B4NiYb (space group Pbam, #55) by r2SCAN -> magnetic moment per atom 0.00 Bohr magnetons per atom
Na2CaPuO4 (space group P2/m) by r2SCAN+U -> magnetic moment per atom 0.00 Bohr magnetons per atom